First-principles data

Al–F scission (Al(N(CH$_{3}$)$_{2}$)F$_{2}$* → Al(N(CH$_{3}$)$_{2}$)F* + F*) on the Al termination of γ-TiAl(110); r2SCAN+rVV10//rev-vdW-DF2 (remark: the same calculation in rev-vdW-DF2 missed its lab check; the slab's lower magnetic state isn't used); energy barrier for the surface reaction from the adsorbed initial state 0.79 eV; apparent activation barrier, referenced to the gas-phase reactant -2.02 eV
the reaction Mo(N(CH3)2)3(NH2)* → Mo(HN(CH3)2)(N(CH3)2)2(NH)* on Mo/N-terminated β-Mo2N(001); RPBE//rev-vdW-DF2; energy barrier for the surface reaction from the adsorbed initial state 1.39 eV
CH$_{3}$C(C)NC(CH$_{3}$)NC(CH$_{2}$)CH$_{2}$(a) → CH$_{3}$C(N)NC(CH$_{2}$)CH$_{2}$(a) + CH$_{3}$CC(a) on the copper (111) surface; r2SCAN+rVV10//rev-vdW-DF2 (remark: the same calculation in rev-vdW-DF2 missed its lab check); energy barrier for the surface reaction from the adsorbed initial state 0.93 eV
elementary step CNH$_{2}$* → NH$_{2}$* + C* on TaSi$_{2}$(10-12) with Si termination; RPBE//rev-vdW-DF2 (remark: the surface itself rearranges); energy barrier for the surface reaction from the adsorbed initial state 1.04 eV
SiH$_{2}$CH$_{3}$(ads) → CH$_{3}$(ads) + SiH$_{2}$(ads) on PtSi(011) with Si termination, axes b < a < c; optB88-vdW//rev-vdW-DF2 (remark: the same calculation in rev-vdW-DF2 missed its lab check); energy barrier for the surface reaction from the adsorbed initial state 1.28 eV
CHCCC(a) → CHC(a) + C2(a) on the ruthenium (0001) surface; rev-vdW-DF2 (remark: this method missed its lab check); energy barrier for the surface reaction from the adsorbed initial state 1.25 eV
bond scission step Si(CH$_{3}$)$_{3}$(OC(CF$_{3}$)(CHC(CF$_{3}$)(O)))(ad) → Si(CH$_{3}$)$_{2}$(OC(CF$_{3}$)(CHC(CF$_{3}$)(O)))(ad) + CH$_{3}$(ad) at the (111) face of Ir; optB88-vdW//rev-vdW-DF2 (remark: the same calculation in rev-vdW-DF2 missed its lab check); energy barrier for the surface reaction from the adsorbed initial state 1.11 eV; apparent activation barrier, referenced to the gas-phase reactant -1.04 eV
surface reaction MoO$_{2}$I$_{2}$(a) → MoOI$_{2}$(a) + O(a) on the Si termination of hexagonal MoSi$_{2}$(10-11); r2SCAN+rVV10//rev-vdW-DF2 (remark: the same calculation in rev-vdW-DF2 missed its lab check; it probably has a faster way to split); energy barrier for the surface reaction from the adsorbed initial state 0.78 eV; apparent activation barrier, referenced to the gas-phase reactant -3.29 eV
*CCHCHCHCC → *CCCHCHCC + *H over Mo(321); RPBE//rev-vdW-DF2; energy barrier for the surface reaction from the adsorbed initial state 1.06 eV
*CH$_{3}$N(CH)CH$_{2}$CN(CH$_{2}$)CH$_{3}$ → *CH$_{3}$N(CH)CH$_{2}$CN(CH)CH$_{3}$ + *H over Co(0001); r2SCAN+rVV10//rev-vdW-DF2 (remark: the same calculation in rev-vdW-DF2 missed its lab check; its magnetic state may differ from rev-vdW-DF2's; the program warned about an electronic state); energy barrier for the surface reaction from the adsorbed initial state 0.74 eV
the reaction CH3CH* → CH3C* + H* on Si-terminated MnP-type RhSi(011) (axes b < a < c); r2SCAN+rVV10//rev-vdW-DF2 (remark: the same calculation in rev-vdW-DF2 missed its lab check); energy barrier for the surface reaction from the adsorbed initial state 1.29 eV
cleavage of oxygen from surface-bound WO$_{2}$, with WO and O both staying adsorbed, on tetragonal WSi$_{2}$(112) terminated by silicon; RPBE//rev-vdW-DF2 (remark: the surface itself rearranges); energy barrier for the surface reaction from the adsorbed initial state 1.36 eV
dissociation of adsorbed OSiO into SiO* and O* on Si-terminated NbSi$_{2}$(10-12); RPBE//rev-vdW-DF2 (remark: the surface itself rearranges; the barrier may be too low, as DFT didn't follow the whole path); energy barrier for the surface reaction from the adsorbed initial state 0.52 eV
the reaction HCN* → CH* + N* on Si-terminated Mo5Si3(110); optB88-vdW//rev-vdW-DF2 (remark: the same calculation in rev-vdW-DF2 missed its lab check); energy barrier for the surface reaction from the adsorbed initial state 0.85 eV; apparent activation barrier, referenced to the gas-phase reactant -0.70 eV
SiCl$_{3}$CH$_{3}$* → CH$_{3}$* + SiCl$_{3}$* on Si-terminated CoSi$_{2}$(111); optB88-vdW//rev-vdW-DF2 (remark: the same calculation in rev-vdW-DF2 missed its lab check; a structure isn't fully relaxed); energy barrier for the surface reaction from the adsorbed initial state 2.02 eV; apparent activation barrier, referenced to the gas-phase reactant 1.50 eV
*C$_{2}$H$_{2}$ → *CHC + *H over Pt(111); rev-vdW-DF2 (remark: this method missed its lab check); energy barrier for the surface reaction from the adsorbed initial state 1.30 eV; apparent activation barrier, referenced to the gas-phase reactant -1.41 eV